* CoCu5 (space group P4/mmm, No. 123): DFT-HSE06 E_form 0.00 eV/atom
* Cd4S2SeTe (space group I-4): optB88-vdW E_form -0.61 eV/atom